Computed values

Crystal & Symmetry & Theory & Remark & Ratio of bulk to shear moduli (K/G) & Longitudinal speed of sound [km/s] & Shear-wave speed c_s [km/s] & Average sound velocity [km/s] & θ_Debye [K] & κ_ph,min [W/m·K] \\
\hline
RhPtGa3 & Immm & r2SCAN & metallic, and in good metals electrons carry most of the heat & 3.59 & 4.45 & 2.00 & 2.26 & 269 & 0.75 \\
Fe2Ni7 & P-31m & r2SCAN & metallic, and in good metals electrons carry most of the heat & 2.30 & 6.06 & 3.18 & 3.56 & 479 & 1.4 \\